compound & case & functional & remark & result \\
\hline
2×1 reconstructed (001) surface of 3C-SiC covered with H & reaction SiCl2(g) + H* → SiHCl2* (insertion in a surface bond) at a surface Si atom, 1.52 nm² supercell & transition-state theory on RPBE//r2SCAN+rVV10 & not checked against measurements & base-10 logarithm of the per-site rate (s⁻¹, per free site) of barrier crossing from the gas at 1 Torr and 1100 °C -1.9; base-10 logarithm of the per-site rate (s⁻¹, per free site) of barrier crossing from the gas at 1 Torr and 1350 °C -1.3; base-10 logarithm of the per-site rate (s⁻¹, per free site) of barrier crossing from the gas at 1 Torr and 1600 °C -0.8 \\
pristine Ti(0001) & Cl atom (in Cl4W; bonded to W, and to 2 Ti of the surface; one of 4 alike) of the adsorbed product of the step WCl5 → WCl4* + Cl*, adsorption density 0.84 nm⁻² & r2SCAN ΔSCF on r2SCAN+rVV10 geometries & not checked against measurements; the product may have lower forms & ΔBE(Cl 2p3/2) vs. Cl bonded to H in HCl(g) (adsorbate-free surface work function Φ added) -3.10 eV; Cl 2p3/2 BE shift, initial-state part (adsorbate-free surface WF added, reference: Cl bonded to H in gas-phase HCl) 1.05 eV; Cl 2p3/2 BE shift due to final-state effects, referenced to Cl bound to H in HCl vapor (WF of the adsorbate-free surface added to the BE) -4.15 eV \\